Calculated properties

According to r2SCAN+U, Fe2GeO7Ra2 in P21 has a B0 of 82 GPa.

At the r²SCAN level, Cu2GaSc in P4/mmm shows a B0 of 103 GPa.

According to GGA-PBEsol, KMn8O16 in P4/n has a B0 of 146 GPa.

According to GGA-PBEsol, GaTe2Y3 in C2/m has a B0 of 63 GPa.

At the r²SCAN level, RaSr2(O2)3 in C2/c shows a B0 of 66 GPa.

At the r²SCAN level, N3V2Zr in Immm shows a B0 of 245 GPa.

At the r²SCAN level, GeIn3O6 in Cmc21 shows a B0 of 143 GPa.

According to r²SCAN, Al12Ti in I4/m has a B0 of 99 GPa.

At the r²SCAN level, GePtSe in P213 shows a B0 of 135 GPa.

According to r²SCAN, GdS3Sc in Pnma has a B0 of 76 GPa.

At the r²SCAN level, Nb2O4Rb in Amm2 shows a B0 of 154 GPa.

At the r²SCAN level, Er4Ge6Ir7 in Im-3m shows a B0 of 179 GPa.

According to r²SCAN, Cs4Se14Ta7 in Pm has a B0 of 47 GPa.

At the r²SCAN level, Ca12Ir11Tc in P-31m shows a B0 of 82 GPa.

According to r²SCAN, BLaS3 in Pna21 has a B0 of 55 GPa.

According to r²SCAN, AgHgVO4 in P21/c has a B0 of 61 GPa.